With DFT-r2SCAN, we obtain for an In atom (bonded to 6 O; 3.62 Å from the defect) at an O vacancy holding one H (charge +1; as H on metal; the missing O was bonded to 2 Ga and 1 Zn; nearest metals Ga at 1.8 Å, Zn at 2.0 Å, Ga at 2.8 Å, Zn at 3.2 Å and In at 3.3 Å) in non-crystalline InGaZnO₄ (remark: such values missed their lab check, which had only other elements; a learned potential made the glass) a quadrupole coupling C_Q of ¹¹⁵In of -237 MHz and a field-gradient asymmetry η of 0.32.